Calculated properties

r2SCAN+rVV10 gives MgBi3 (Imm2) a zz component of the Mg electric-field-gradient tensor in its principal axis system of 0.82 ×10²¹ V/m², a η of the EFG at Mg of 0.00, an absolute value of eQV_zz/h at the magnesium nucleus of 3.95 MHz and a frequency of the uppermost Mg NQR line of 1.18 MHz.
r2SCAN+rVV10 gives C8H12I2Se (C2/c) a zz component of the Se electric-field-gradient tensor in its principal axis system of -55.0 ×10²¹ V/m², a η of the EFG at Se of 0.36, a zz component of the I electric-field-gradient tensor in its principal axis system of 93.3 ×10²¹ V/m², a η of the EFG at I of 0.03, an absolute value of eQV_zz/h at the iodine nucleus of 1551 MHz and a frequency of the uppermost I NQR line of 465 MHz.
r2SCAN gives Mg<sub>3</sub>Pt<sub>12</sub>Ge (P4/mmm) a zz component of the Ge electric-field-gradient tensor in its principal axis system of 0.52 ×10²¹ V/m², a η of the EFG at Ge of 0.00, an absolute value of eQV_zz/h at the germanium nucleus of 2.48 MHz and a frequency of the uppermost Ge NQR line of 0.413 MHz.
r2SCAN gives BiBO3 (R3m) a zz component of the Bi electric-field-gradient tensor in its principal axis system of -34.3 ×10²¹ V/m², a η of the EFG at Bi of 0.00, an absolute value of eQV_zz/h at the bismuth nucleus of 350 MHz, a frequency of the uppermost Bi NQR line of 58.3 MHz, a zz component of the B electric-field-gradient tensor in its principal axis system of 3.22 ×10²¹ V/m² and a η of the EFG at B of 0.00.
r2SCAN predicts that V<sub>4</sub>ZnSnC<sub>2</sub> (P-6m2) has a zz component of the C electric-field-gradient tensor in its principal axis system of 0.21 ×10²¹ V/m² and a η of the EFG at C of 0.31.
r2SCAN predicts that Sc<sub>5</sub>Te (Cm) has a zz component of the Te electric-field-gradient tensor in its principal axis system of -19.4 ×10²¹ V/m² and a η of the EFG at Te of 0.28.
r2SCAN gives zirconium disulphide (Fd-3m) a zz component of the Zr electric-field-gradient tensor in its principal axis system of -0.55 ×10²¹ V/m², a η of the EFG at Zr of 0.00, an absolute value of eQV_zz/h at the zirconium nucleus of 2.36 MHz, a frequency of the uppermost Zr NQR line of 0.709 MHz, a zz component of the S electric-field-gradient tensor in its principal axis system of -1.03 ×10²¹ V/m² and a η of the EFG at S of 0.00.
r2SCAN gives SrF<sub>4</sub> (C2/m) a zz component of the Sr electric-field-gradient tensor in its principal axis system of 12.0 ×10²¹ V/m², a η of the EFG at Sr of 0.09, an absolute value of eQV_zz/h at the strontium nucleus of 88.7 MHz and a frequency of the uppermost Sr NQR line of 14.8 MHz.
r2SCAN+U gives LiCdCoF<sub>6</sub> (C2/c) a zz component of the Li electric-field-gradient tensor in its principal axis system of -0.04 ×10²¹ V/m², a η of the EFG at Li of 0.24, an absolute value of eQV_zz/h at the lithium nucleus of 0.039 MHz, a frequency of the uppermost Li NQR line of 0.020 MHz, a zz component of the Cd electric-field-gradient tensor in its principal axis system of -2.54 ×10²¹ V/m² and a η of the EFG at Cd of 0.43.
r2SCAN+U+rVV10 gives Na<sub>2</sub>MnI<sub>2</sub>Br<sub>2</sub> (Cmmm) a zz component of the Na electric-field-gradient tensor in its principal axis system of 0.21 ×10²¹ V/m², a η of the EFG at Na of 0.59, an absolute value of eQV_zz/h at the sodium nucleus of 0.532 MHz, a frequency of the uppermost Na NQR line of 0.281 MHz, a zz component of the Mn electric-field-gradient tensor in its principal axis system of 0.37 ×10²¹ V/m² and a η of the EFG at Mn of 0.27.
r2SCAN+U predicts that SrCaCuO<sub>3</sub> (C2/m) has a zz component of the Sr electric-field-gradient tensor in its principal axis system of -2.35 ×10²¹ V/m², a η of the EFG at Sr of 0.38, an absolute value of eQV_zz/h at the strontium nucleus of 17.3 MHz, a frequency of the uppermost Sr NQR line of 2.85 MHz, a zz component of the Ca electric-field-gradient tensor in its principal axis system of -0.77 ×10²¹ V/m² and a η of the EFG at Ca of 0.41.
r2SCAN gives Ti6Sn2N (P-3m1) a zz component of the N electric-field-gradient tensor in its principal axis system of -0.30 ×10²¹ V/m², a η of the EFG at N of 0.00, an absolute value of eQV_zz/h at the nitrogen nucleus of 0.147 MHz and a frequency of the uppermost N NQR line of 0.111 MHz.
r2SCAN gives Mg<sub>2</sub>Pt<sub>5</sub>Sb (Pbam) a zz component of the Mg electric-field-gradient tensor in its principal axis system of -0.78 ×10²¹ V/m², a η of the EFG at Mg of 0.99, an absolute value of eQV_zz/h at the magnesium nucleus of 3.75 MHz, a frequency of the uppermost Mg NQR line of 0.992 MHz, a zz component of the Sb electric-field-gradient tensor in its principal axis system of 7.73 ×10²¹ V/m² and a η of the EFG at Sb of 0.15.
r2SCAN+rVV10 predicts that TlSrScBr<sub>6</sub> (P-31c) has a zz component of the Sc electric-field-gradient tensor in its principal axis system of -0.22 ×10²¹ V/m², a η of the EFG at Sc of 0.00, an absolute value of eQV_zz/h at the scandium nucleus of 1.19 MHz, a frequency of the uppermost Sc NQR line of 0.254 MHz, a zz component of the Br electric-field-gradient tensor in its principal axis system of 11.6 ×10²¹ V/m² and a η of the EFG at Br of 0.75.
r2SCAN predicts that Ca<sub>2</sub>Pt<sub>8</sub>P (Amm2) has a zz component of the Ca electric-field-gradient tensor in its principal axis system of 1.30 ×10²¹ V/m², a η of the EFG at Ca of 0.58, an absolute value of eQV_zz/h at the calcium nucleus of 1.28 MHz, a frequency of the uppermost Ca NQR line of 0.266 MHz, a zz component of the P electric-field-gradient tensor in its principal axis system of 4.19 ×10²¹ V/m² and a η of the EFG at P of 0.69.
r2SCAN+U predicts that LiNiPdO<sub>4</sub> (Imma) has a zz component of the Li electric-field-gradient tensor in its principal axis system of 0.033 ×10²¹ V/m², a η of the EFG at Li of 0.92, an absolute value of eQV_zz/h at the lithium nucleus of 0.032 MHz, a frequency of the uppermost Li NQR line of 0.018 MHz, a zz component of the Ni electric-field-gradient tensor in its principal axis system of -6.17 ×10²¹ V/m² and a η of the EFG at Ni of 0.26.